First-principles data

| Formula | Symmetry | Case | Theory | Remark | CQ(⁹¹Zr) [MHz] |
|---|---|---|---|---|---|
| monoclinic ZrO2 | P21/c | N on O's site next to Ta on Zr's site, charge -1, spin 1/2, on the O site with 4 Zr at a mean 2.21 Å, about C1 symmetry, nucleus: Zr with 7 O at 2.05 to 2.29 Å, 3.48 Å from the atom with the most spin | r2SCAN on HSE06 geometries | not checked against measurements | -20.6 |
| HfZrO4 | Pc | W on Hf's site next to a vacancy of O, polar orthorhombic phase, Hf and Zr in alternate (001) planes, charge -1, spin 1/2, on the O site with 1 Hf and 2 Zr at a mean 2.11 Å, about C1 symmetry, nucleus: Zr with 6 O at 2.15 to 2.40 Å and 1 W at 2.81 Å, 2.81 Å from the atom with the most spin | PBEsol on HSE06 geometries | not checked against measurements; this charge is never the stable one; the ground state is unsure | -48.0 |